Computed values

[RPBE ΔSCF on r2SCAN+rVV10 geometries] bare NiSi(010), in the setting Pnma, whose b is the shortest axis, F atom (bonded to S; one of 3 alike) of intact adsorbed SF4, coverage 0.89 per nm² (remark: not checked against measurements; the thin slab distorts; the surface is metastable, as it has a lower form; at best metastable, as a reacted form is lower): core-level F 1s binding-energy shift (relative to F bonded to S in gaseous SF4, a mean over 3 such atoms, after adding the adsorbate-free surface's work function) = -4.53 eV
[optB88-vdW//rev-vdW-DF2] surface reaction Hf(NH2)I3* + H* ⟶ Hf(NH2)I2* + HI* on the Hf/N-terminated HfN(100) slab (remark: the same calculation in rev-vdW-DF2 missed its lab check; freeing the products takes more than this barrier; a reactant or product has no intact minimum): activation barrier from the separately adsorbed reactants = 2.79 eV
[GGA-PBEsol] α-cristobalite SiO2(101) with a single-silanol density of 4.9 nm⁻², band of the O-H stretch of hydrogen-bonded OH bonded to Si and Ta (one mode per cell) at the reacting site before the step Ta-O-H* + HfCl4 → Ta-O-HfCl3* + HCl (earlier: TaCl5 binds at O-H and loses Cl as HCl, then H2O replaces the grafted group's Cl with OH, releasing HCl (four times)), lateral cell size 1.6 nm² (remark: such values missed their lab check in r2SCAN+rVV10): harmonic wavenumber = 3301 cm-1
[r2SCAN+rVV10] trimethylgallium (TMG) on pristine GaSb(110), intact molecule, surface coverage 0.63 nm^-2 (remark: this method missed its lab check; at best metastable, as a reacted form is lower in r2SCAN+rVV10): adsorption energy (negative if bound) = -0.88 eV
[RPBE on rescaled r2SCAN geometries] NTi2 (P4_2/mnm), B at a vacancy trap on the Ti sublattice (remark: not checked against measurements): log10 of the vacancies per host atom needed to trap half of the B (100 °C) = -3.0, log10 of the vacancies per host atom needed to trap half of the B (400 °C) = -1.7, log10 of the vacancies per host atom needed to trap half of the B (800 °C) = -1.0
[rev-vdW-DF2] clean Si(001)-2×1, band of the scissor of NH2 bonded to Ge (one mode per cell) at the reacting site after the step NH3(g) → NH2* + H* (at neighbouring atoms of two dimers in one row (bare Ge and bare Ge)), 2.4 nm² cell (remark: the product may have lower forms): harmonic wavenumber = 1511 cm-1
[ωB97X-D3(BJ)] the gas-phase ligand exchange IrCl3 + SiH3N(CH3)2 → Ir(N(CH3)2)Cl2 + SiH3Cl: Ir-Cl distance (reacting bond in the first reactant) = 2.18 Å, Ir-Cl Mayer bond order (reacting bond in the first reactant) = 1.14, Hirshfeld charge on the Ir in the first reactant = 0.28 e, Si-N distance (reacting bond in the second reactant) = 1.72 Å, Si-N Mayer bond order (reacting bond in the second reactant) = 1.11, Hirshfeld charge on the Si in the second reactant = 0.34 e
[RPBE//rev-vdW-DF2] reaction Rh(C2H4)2(acac)* → Rh(CH3C(O)CHC(CH2)O)(C2H4)2* + H* on Rh(111) precovered with 7.6 CO per nm², 1.57 nm² cell, acac: acetylacetonate (remark: any barrier to entering the layer is left out): energy of the transition state relative to the gas-phase reactant = 3.25 eV